r2SCAN run on RuAl3 (100) surface (P4_2/mnm), 9.7 Å slab finished: mean NN distance = 2.444 Å, vertical distance between the film's topmost and bottommost nuclei = 8.229 Å, separation of the closest pair of atoms = 2.406 Å
r2SCAN run on Mg2ScPd (F-43m), (110) surface, 7.1 Å film finished: mean NN distance = 2.755 Å, vertical distance between the film's topmost and bottommost nuclei = 5.985 Å, separation of the closest pair of atoms = 2.669 Å
r2SCAN run on ScZr9In2 (P4/mmm) finished: unit-cell parameter a = 4.488 Å, unit-cell parameter c = 13.54 Å
PBEsol+DMFT run on Cu3Au-type MnNi3 finished: maximum long-time d-shell magnetic moment in the paramagnetic phase = 3.448 μB, maximum equal-time d-shell moment = 3.627 μB
r2SCAN run on Ra2YMoO6 (Fm-3m) finished: DOS within ~0.4 eV of E_F = 0.416 states/eV per atom
rSCAN run on Cd6S2Se3Te (P31m) finished: electron band mass = 0.11 m_0
HSE06 run on Y2AuSi2 (100) surface (P4/mbm), 13.6 Å slab (remark: doubtful: it includes the strain energy of another functional's geometry) finished: surface formation energy = 1.36 J m-2
MS0 run on Ga2AlAsTe3 (Cm) finished: electron band mass = 0.13 m_0
r2SCAN run on NiAgAl2 (P4/mmm) finished: unit-cell parameter a = 2.895 Å, unit-cell parameter c = 6.646 Å
r2SCAN run on vacancy-ordered double perovskite rubidium hexachlorozirconate (Fm-3m), neutral hydrogen at an interstitial site, supercell of 36 atoms (remark: doubtful) finished: M_tot per cell = 1 μB
r2SCAN run on Sc4ZnC2Bi (P-6m2), scandium-site tungsten (site 2 of 2), substituted fraction x = 1/16 finished: unit-cell parameter a = 3.375 Å, unit-cell parameter c = 14.31 Å, avg. dopant–NN distance (3 neighbors) = 2.060 Å, relative change in mean atomic volume = -2.365 %
AM05 run on Sn2Ge5Si5 (P-4m2), neutral germanium-on-silicon antisite (next to 4 Sn), 48-atom supercell, elemental reference states (remark: doubtful: it includes the strain energy of another functional's geometry) finished: formation enthalpy = -0.16 eV
HSE06 run on In2BiO5 (C2/c), oxygen-site nitrogen (next to 2 Bi and 2 In), substituted fraction x = 1/20 (remark: doubtful: the average over energy may be far from the value at the Fermi level itself, and can even change the other way) finished: DOS within ~0.4 eV of E_F = 0.116 states/eV per atom
HSE06 run on BiGaO3 (Pmc21), (010) surface, 5.9 Å film finished: mean NN distance = 1.958 Å, vertical distance between the film's topmost and bottommost nuclei = 4.465 Å, separation of the closest pair of atoms = 1.830 Å
PET-MAD-S 1.6 (machine-learned potential) run on Ca2PtAu (P4/mmm), Pd substituting for Au, 1 in 8 finished: substitution energy = 0.27 eV
PBEsol run on Fe3Co5 (P4mm), cobalt-site ruthenium (site 1 of 5), substituted fraction x = 1/20 finished: DOS within ~0.4 eV of E_F = 0.979 states/eV per atom, spin polarisation in the vicinity of the Fermi level = -46.37 %, M_tot per cell = 64.33 μB, largest atomic spin magnetic moment = 2.717 μB